We ran r²SCAN on Rb2Pd(BrO3)6 (R-3) and found that its net magnetization is 0.0 μB per atom.

When C$_{2}$CuN$_{2}$S$_{2}$ (P$\bar{1}$, #2) is calculated with r²SCAN+rVV10, the net magnetization is 0.0 μB per atom.